Simulation summary

A suspended (001)-oriented film, 0.73 nm in thickness, of hafnium disilicide (HfSi2) [Cmcm] (number of atomic layers N = 4) was studied in RPBE on rescaled r2SCAN geometries (remark: not checked against measurements), where its energy per atom relative to the bulk crystal at 0 K equals 0.380 eV atom⁻¹ and its excess energy per unit nominal surface area at 0 K equals 1.34 J/m2.
Within PBEsol on rescaled r2SCAN geometries, a suspended (001)-oriented film, 1.79 nm in thickness, of platinum silicide (PtSi) [Pnma] (24 atomic planes, both surfaces ending in Si 0.66 Å above the adjacent Pt plane as cut) (remark: not checked against measurements) is found to have an energy per atom relative to the bulk crystal at 0 K of 0.179 eV atom⁻¹ and an excess energy per unit nominal surface area at 0 K of 1.71 J/m2.
A suspended (112)-oriented film, 0.47 nm in thickness, of Al3Hf [I4/mmm] (D0₂₂ structure, 2 atomic layers) was studied in PBEsol on rescaled r2SCAN geometries (remark: not checked against measurements), where its energy per atom relative to the bulk crystal at 0 K equals 0.680 eV atom⁻¹ and its excess energy per unit nominal surface area at 0 K equals 1.51 J/m2.
A suspended (110)-oriented film, 0.42 nm in thickness, of purple plague (AuAl2) [Fm-3m] (number of atomic layers N = 2) was studied in PBEsol on rescaled r2SCAN geometries (remark: not checked against measurements), where its energy per atom relative to the bulk crystal at 0 K equals 0.672 eV atom⁻¹ and its excess energy per unit nominal surface area at 0 K equals 1.27 J/m2.
Within RPBE on rescaled r2SCAN geometries, a suspended (110)-oriented film, 4.06 nm in thickness, of ScAl [Pm-3m] (number of atomic layers N = 17) (remark: not checked against measurements) is found to have an energy per atom relative to the bulk crystal at 0 K of 0.069 eV atom⁻¹ and an excess energy per unit nominal surface area at 0 K of 1.14 J/m2.
A suspended (100)-oriented film, 2.9 nm in thickness, of tantalum carbide (TaC) [Fm-3m] (number of atomic layers N = 13) was studied in RPBE on rescaled r2SCAN geometries (remark: not checked against measurements), where its energy per atom relative to the bulk crystal at 0 K equals 0.065 eV atom⁻¹ and its excess energy per unit nominal surface area at 0 K equals 1.33 J/m2.
A suspended (110)-oriented film, 0.21 nm in thickness, of platinum dialuminide (PtAl2) [Fm-3m] (1 monolayer) was studied in PBEsol on rescaled r2SCAN geometries (remark: not checked against measurements), where its energy per atom relative to the bulk crystal at 0 K equals 1.566 eV atom⁻¹ and its excess energy per unit nominal surface area at 0 K equals 1.53 J/m2.
A freestanding [110]-oriented nanowire, 0.81 nm in diameter, of Mo3Al [Pm-3n] (modeled as a periodic Al6Mo18 cell of 24 atoms) was studied in RPBE on rescaled r2SCAN geometries (remark: not checked against measurements), where its energy per atom relative to the bulk crystal at 0 K equals 1.253 eV atom⁻¹ and its excess energy per unit nominal surface area at 0 K equals 2.65 J/m2.
Within r²SCAN, a suspended (10-10)-oriented film, 0.48 nm in thickness, of rhenium (Re) [P63/mmc] (4 atomic planes, both surfaces ending in Re 0.80 Å above the adjacent plane as cut) (remark: not checked against measurements) is found to have an energy per atom relative to the bulk crystal at 0 K of 1.170 eV atom⁻¹ and an excess energy per unit nominal surface area at 0 K of 3.05 J/m2.
A suspended (0001)-oriented film, 0.23 nm in thickness, of titanium (Ti) [P63/mmc] (1 monolayer) was studied in RPBE on rescaled r2SCAN geometries (remark: not checked against measurements), where its energy per atom relative to the bulk crystal at 0 K equals 1.878 eV atom⁻¹ and its excess energy per unit nominal surface area at 0 K equals 1.97 J/m2.
Within PBEsol on rescaled r2SCAN geometries, a freestanding [2-1-10]-oriented nanowire, 1.6 nm in diameter, of Al3Ir [P63/mmc] (modeled as a periodic Al42Ir14 cell of 56 atoms) (remark: not checked against measurements; partly reconstructed from the ideal cut) is found to have an energy per atom relative to the bulk crystal at 0 K of 0.393 eV atom⁻¹ and an excess energy per unit nominal surface area at 0 K of 1.65 J/m2.
A free-standing 0.6 nm diameter [010] nanowire of Cu3Al [Pmmn] (with the a axis shorter than b, 12 atoms per repeat, as Al3Cu9) was studied in r²SCAN (remark: not checked against measurements; partly reconstructed from the ideal cut), where its energy per atom relative to the bulk crystal at 0 K equals 0.899 eV atom⁻¹ and its excess energy per unit nominal surface area at 0 K equals 1.79 J/m2.
A suspended (0001)-oriented film, 1.32 nm in thickness, of niobium disilicide (NbSi2) [P6222] (number of atomic layers N = 6) was studied in PBEsol on rescaled r2SCAN geometries (remark: not checked against measurements), where its energy per atom relative to the bulk crystal at 0 K equals 0.344 eV atom⁻¹ and its excess energy per unit nominal surface area at 0 K equals 2.50 J/m2.
Within RPBE on rescaled r2SCAN geometries, a suspended (0001)-oriented film, 3.03 nm in thickness, of tantalum nitride (TaN) [P-6m2] (21 atomic planes thick, tantalum outermost on each side) (remark: not checked against measurements) is found to have an E − E_bulk per atom (0 K, μ of excess atoms set to that of metallic Ta) of 0.134 eV atom⁻¹ and an E_excess/A_nominal at 0 K (surplus atoms vs. metallic Ta) of 2.96 J/m2.
A free-standing 0.66 nm thick (0001) film of TaSi2 [P6222] (3 atomic layers) was studied in PBEsol on rescaled r2SCAN geometries (remark: not checked against measurements), where its energy per atom relative to the bulk crystal at 0 K equals 0.709 eV atom⁻¹ and its excess energy per unit nominal surface area at 0 K equals 2.59 J/m2.
Within PBEsol on rescaled r2SCAN geometries, a free-standing 2.05 nm diameter [100] nanowire of Nb [Im-3m] (60 atoms per repeat) (remark: not checked against measurements) is found to have an energy per atom relative to the bulk crystal at 0 K of 0.540 eV atom⁻¹ and an excess energy per unit nominal surface area at 0 K of 2.48 J/m2.